Computed values

Compound & Space group & Case & Method & Remark & Result \\
\hline
H₂O₂-induced oxidation in water of the Ge–Si linkage in a GeH₂(SiH₃)–SiH₃ cluster representing SiGe & - & 1 M etchant, +6 explicit H2O, multi-step oxidation & ωB97M-V/C-PCM//B3LYP-D4 & this method missed its lab check; the change with temperature is unreliable; a lower path may exist; ωB97M-V's barriers for Ge and SiGe are far above those from measured etch rates & log10 of the reaction rate per bond in 1/s from the Eyring equation at 80 °C with 1 M etchant -9.1 \\
fluorinated MgO(111), with 13.1 bridging F per nm² & - & recoil ejection of MgF3 from the surface, whole MgF₃ group kicked away from the surface along its normal, ligands shared with neighbours included, 3 Mg-O and 6 F-Mg surface bonds, Mg 0.96 Å below the topmost atom, 0.91 nm² slab cell at 0 K & HSE06 on r²SCAN geometries & not checked against measurements & rigid separation energy of neutral MgF₃ from the surface (no atoms relaxed) 14.92 eV \\
HfZrO4 & Pc & Al on Zr's site next to interstitial H, polar orthorhombic phase, Hf and Zr in alternate (001) planes, charge -1, spin 1/2, about C1 symmetry, nucleus: Zr with 7 O at 2.09 to 2.48 Å, with the most spin & r²SCAN on HSE06 geometries & this charge is never the stable one & Voronoi spin population of the atom 0.424 electrons \\
clean α-Al₂O₃(0001) & - & surface Al atom (bonded to 3 O, and to Cl of the adsorbate; 0.3 Å above the adsorbate-free surface's top heavy atom; one of 3 alike) beside intact adsorbed InCl3, areal coverage of 0.73 per square nanometer & r²SCAN on r²SCAN+rVV10 geometries & - & Al Bader charge (ground state) 2.46 e; Bader charge on Al in the core-hole state, including the charge of the hole 2.88 e \\
formation of [Fe(C₂H₃O₂)₃(H₂O)₃] from [Fe(C₂H₃O₂)₂(H₂O)₄]⁺ and C₂H₃O₂⁻ in aqueous solution with loss of H₂O & - & ligand, in any protonation state: acetate & r²SCAN-D4/SMD//B3LYP-D4 with 12 explicit outer waters & the same calculation in ωB97M-V/SMD missed its lab check; the method's mean absolute error on like measurements is 2.9 log units & common logarithm of the equilibrium binding constant at 25 °C 2.8 \\
m-hafnium dioxide & - & W-Sr pair (WHf–SrHf), charge +1, spin 1/2, about C1 symmetry, nucleus: O with 2 Hf at 2.03 to 2.08 Å, 1 O at 2.07 Å and 1 Sr at 2.37 Å, with the most spin & r²SCAN on HSE06 geometries & this charge is never the stable one; in a test radical the isotropic part was over 25% off the all-electron value & ¹⁷O Fermi contact term -82.6 MHz; ¹⁷O dipolar hyperfine coupling T (A∥ = a_iso + 2T) -83.0 MHz \\
otherwise clean Si(001)-2×1 & - & band of the bend of SiH bonded to two Ge and Si (the lower in wavenumber of 2 such; one mode per cell) at the reacting site after the step SiH2* → SiH* + H* (bridging neighbouring atoms of two dimers in one row (Ge and Ge)), 2.4 nm² cell & PBEsol & not checked against measurements; the product may have lower forms & per-cell infrared absorption intensity for light polarized normal to the surface 0.0 km/mol \\
wurtzite gallium mononitride & No. 186 & Pt interstitial (Ptᵢ), charge +3, spin 1/2, about C1 symmetry, nucleus: Ga with 4 N at 1.89 to 1.99 Å and 1 Ga at 2.73 Å, 3.94 Å from the atom with the most spin & HSE06 & this charge is never the stable one & Voronoi spin population of the atom 0.012 electrons; integrated s spin density inside the atomic PAW sphere 0.001 electrons; atomic p spin population ρ_p (PAW sphere) 0.009 electrons; integrated d spin density inside the atomic PAW sphere 0.004 electrons \\
short-circuited Mo(110)/Pca2_1-Hf₀.₅Zr₀.₅O₂(001)/Mo(110) heterostructure & - & 8 cation planes thick, ordered alloy, bcc Mo strained to fit the film, single domain, polarization counted from cubic fluorite, with Si in place of all the outermost cations at its top interface & r²SCAN+rVV10 & not checked against measurements; an interface reacted & change in mean electron barrier of both interfaces on polarization reversal (P_up − P_down) -0.35 eV \\
amorphous In-Ga-Zn oxide (In:Ga:Zn = 1:1:4) & - & Zn atom (neighbours O at 1.98, 1.98 and 1.99 Å; H at 1.59 Å; nearest metal Zn at 2.95 Å; 1.59 Å from the defect) at an O vacancy holding one H (charge -1; as H on metal; the missing O was bonded to 1 Ga and 2 Zn; nearest metals Zn at 1.4 Å, Ga at 1.8 Å, Zn at 2.0 Å, Zn at 3.4 Å and In at 3.6 Å) & r2SCAN & not checked against measurements; a learned potential made the glass; it may ionize in a larger cell; metals trap two of the electrons, and in HSE06 such forms are almost never as stable as charge +1; without the cell's charged background, about 0.2 eV higher per unit of positive charge; with the core hole its sign may differ & Zn 1s BE shift (initial state only) vs. mean Zn BE of the defect-free film -0.04 eV; Zn 1s BE shift (initial state only, same atom, defective minus pristine) 0.39 eV \\
gaseous Ni(NH2)2 & - & name: diamidonickel & binary-encounter-Bethe (BEB) theory on G0W0 levels//ωB97X-D3(BJ) & not checked against measurements & Maxwell-averaged electron ionisation rate coefficient ⟨σv⟩ at T_e = 2 eV 3.9e-16 m³/s; Maxwell-averaged electron ionisation rate coefficient ⟨σv⟩ at T_e = 3 eV 2.7e-15 m³/s; Maxwell-averaged electron ionisation rate coefficient ⟨σv⟩ at T_e = 5 eV 1.5e-14 m³/s; Maxwell-averaged electron ionisation rate coefficient ⟨σv⟩ at T_e = 10 eV 6.9e-14 m³/s \\
interstitial O near the interfaces of the HfO₂/SiO₂ stack on Si(110) & - & 1.1 Å into the amorphous HfO2 from interface 3, the second interface of SiO2 with HfO2, bonded to 3 Hf + 1 O at charge 0, bonded to 2 Hf at charge -2 & HISS & one site in one model; shallow levels aren't counted; its depth differs with its charge & charge state of lowest formation energy over the whole Si band gap -2 e \\
the reaction NH3* + I* → NH2* + HI* on Co/Si-terminated CoSi2(110) & - & - & harmonic transition-state theory on rev-vdW-DF2 & this method missed its lab check on barriers & log10 of the site-normalized forward rate constant in s⁻¹ at unit coverages, 200 °C -1.3; log10 of the site-normalized forward rate constant in s⁻¹ at unit coverages, 300 °C 1.1; log10 of the site-normalized forward rate constant in s⁻¹ at unit coverages, 400 °C 2.8; common logarithm of the rate constant of the back reaction in s⁻¹ per site, at 300 °C and unit coverages 8.5 \\
SiH₃CH₃* → CH₃* + SiH₃* over NiSi(111) terminated by Ni and Si, PF₃ precoverage 2.6 nm⁻² & - & A = 1.16 nm² & harmonic transition-state theory on RPBE//rev-vdW-DF2 & - & common logarithm of the rate constant of the back reaction in s⁻¹ per site, at 300 °C and unit coverages -12.2; log10(s_r) at 300 °C, with s_r the reactive sticking coefficient without blocking by the layer -23.3 \\
first TS of the aqueous Zr(OH)₃-OZr(OH)₃ + H₃PO₄ reaction (Zr-O bond breaking, cluster model of ZrO₂) & - & 2 further explicit waters, etchant at 1 mol/L, a path on which the metal first binds the new group; at this point: Zr-O forms & ωB97M-V/SMD//B3LYP-D4 & - & Wiberg bond order (WBO) of the zirconium–oxygen bond to the leaving group 0.94; IAO-derived charge of the zirconium center 1.82 e; q_IAO(leaving O) -0.82 e; Wiberg bond index (WBI) for the incipient Zr–O bond 0.04 \\
Fe-doped wurtzite GaN with Fe on 8.33% of cation sites & - & 0 GPa, one Ga₄₄Fe₄N₄₈ quasirandom supercell, spatially uniform +P to −P switching through P6_3/mmc & HSE06 on r²SCAN+rVV10 geometries & not checked against measurements; an electronic state is unsure & ferroelectric switching barrier 453.3 meV per formula unit \\